{"formula": "TiMoCo6", "sg": "P-6m2", "case": "neutral Co vacancy (site 1 of 2), 24-atom cell, from the pure elements", "xc": "DFT-r2SCAN", "formation energy [eV]": 1.93}
{"formula": "CoNi3Si8", "sg": "Pmmm, no. 47", "case": "V_Si[0] (next to 1 Co and 3 Ni), 24-atom cell, from the pure elements", "xc": "MACE-MPA-0 (machine-learned potential)", "formation energy [eV]": 1.06}
{"formula": "ordered Sn0.125Si0.375Ge0.5", "sg": "Amm2, no. 38", "case": "Si_Sn[0], under -2% of biaxial strain in the (001) plane, 32-atom cell, from the pure elements", "xc": "DFT-PBE", "formation energy [eV]": -0.49}
{"formula": "ordered HfSe0.5Te1.5", "sg": "P3m1, no. 156", "case": "V_Te[0] (site 3 of 3), 24-atom cell, from the pure elements", "xc": "DFT (LDA)", "remark": "doubtful: it includes the strain energy of another functional's geometry", "formation energy [eV]": 0.95}
{"formula": "fcc copper", "case": "N_i[0], 27-atom cell, from the pure elements", "xc": "PET-MAD-S 1.6 (machine-learned potential)", "formation energy [eV]": 2.00}
{"formula": "In2AlSbAs2", "sg": "P3m1", "case": "neutral Sb-on-Al antisite, 24-atom cell, from the pure elements", "xc": "DFT (LDA)", "remark": "doubtful: it includes the strain energy of another functional's geometry", "formation energy [eV]": 1.66}
{"formula": "ThGaSi", "sg": "I-4m2", "case": "neutral Th vacancy (next to 4 Ga and 8 Si), 30-atom cell, from the pure elements", "xc": "DFT-r2SCAN", "formation energy [eV]": 3.36}
{"formula": "ordered Hf0.75Zr0.25S2", "sg": "P-3m1, no. 164", "case": "V_S[0] (site 2 of 4), 36-atom cell, from the pure elements", "xc": "DFT-r2SCAN", "remark": "doubtful: it includes the strain energy of another functional's geometry", "formation energy [eV]": 4.30}
{"formula": "Nb2AsP", "sg": "Imm2", "case": "neutral P-on-As antisite, under +2% of biaxial strain in the (001) plane ({001} on the underlying tetragonal axes), 36-atom cell, from the pure elements", "xc": "DFT-PBE", "formation energy [eV]": -0.57}
{"formula": "β-BiI", "sg": "C2/m", "case": "neutral Bi vacancy (5-fold site), 24-atom cell, Bi-rich", "xc": "r2SCAN+rVV10", "remark": "doubtful: it includes the strain energy of another functional's geometry", "formation energy [eV]": 1.24}
{"formula": "Mg2S3Te3Zn4", "sg": "P3m1, no. 156", "case": "V_Mg[0] (site 2 of 2), 36-atom cell, from the pure elements", "xc": "PET-OMat-S (machine-learned potential)", "formation energy [eV]": 3.98}
{"formula": "Bi3SbTe6", "sg": "Cm, no. 8", "case": "Te_i[0], 30-atom cell, from the pure elements", "xc": "optB88-vdW", "remark": "doubtful: it includes the strain energy of another functional's geometry", "formation energy [eV]": 2.27}
{"formula": "ordered BiSbTe2.5Se0.5", "sg": "P1, no. 1", "case": "V_Te[0] (site 3 of 5), 30-atom cell, from the pure elements", "xc": "PBE+D4", "remark": "doubtful: it includes the strain energy of another functional's geometry", "formation energy [eV]": 1.74}
{"formula": "AlB2-type tantalum diboride", "sg": "P6/mmm, no. 191", "case": "H_i[0], under +0.75% of biaxial strain in the (0001) plane, 24-atom cell, B-rich", "xc": "DFT (LDA)", "remark": "doubtful: it includes the strain energy of another functional's geometry", "formation energy [eV]": 1.91}
{"formula": "MoSi6TaW", "sg": "Fmm2, no. 42", "case": "V_Si[0] (next to 3 Mo, 5 Si, 1 Ta and 1 W), 27-atom cell, from the pure elements", "xc": "DFT-PBEsol", "formation energy [eV]": 3.06}
{"formula": "Al2InP3", "sg": "I-4m2, no. 119", "case": "Al_i[0], 30-atom cell, from the pure elements", "xc": "DFT (LDA)", "formation energy [eV]": 3.43}
{"formula": "SSeW", "sg": "P-6m2, no. 187", "case": "Se_S[0], 24-atom cell, from the pure elements", "xc": "optB88-vdW", "remark": "doubtful: it includes the strain energy of another functional's geometry", "formation energy [eV]": 0.83}
{"formula": "AlAs3In2", "sg": "I-4m2, no. 119", "case": "V_In[0], 30-atom cell, from the pure elements", "xc": "SevenNet-0 (machine-learned potential)", "formation energy [eV]": 1.81}
{"formula": "CGeSi2", "sg": "R3m, no. 160", "case": "C_Si[0] (next to 1 C), 28-atom cell, from the pure elements", "xc": "DFT (LDA)", "remark": "doubtful: it includes the strain energy of another functional's geometry", "formation energy [eV]": 0.34}
{"formula": "AgCr4InSe8", "sg": "F-43m, no. 216", "case": "V_Se[0] (next to 3 Cr and 1 In), 28-atom cell, from the pure elements", "xc": "PET-OMat-S (machine-learned potential)", "formation energy [eV]": 2.15}
{"formula": "Hf3ZrN4", "sg": "P4/mmm", "case": "neutral N vacancy (next to 2 Hf and 4 Zr), 32-atom cell, from the pure elements", "xc": "PET-OMat-S (machine-learned potential)", "formation energy [eV]": 3.16}
{"formula": "AgF5Li4", "sg": "C2/m, no. 12", "case": "V_Li[0] (6-fold site), 30-atom cell, from the pure elements", "xc": "DFT-PBE", "remark": "doubtful: it includes the strain energy of another functional's geometry", "formation energy [eV]": 4.76}
{"formula": "CGe5Si2", "sg": "P3m1, no. 156", "case": "V_C[0], 32-atom cell, from the pure elements", "xc": "PET-OMat-S (machine-learned potential)", "formation energy [eV]": -1.60}
{"formula": "Ga4Mn", "sg": "Im-3m, no. 229", "case": "Ga_i[0], 30-atom cell, Mn-rich", "xc": "DFT (LDA)", "remark": "doubtful: it includes the strain energy of another functional's geometry", "formation energy [eV]": 1.03}